- cubic yttria in Ia-3, N–Si defect pair (N_O–Si_Y), charge +3, spin 1/2, on the Y site with 6 O at a mean 2.28 Å, about C1 symmetry, nucleus: Y with 6 O at 2.17 to 2.66 Å, 3.48 Å from the atom with the most spin: DD-PBE0 on HSE06 geometries net spin on the atom (in its Voronoi cell) 0.004 electrons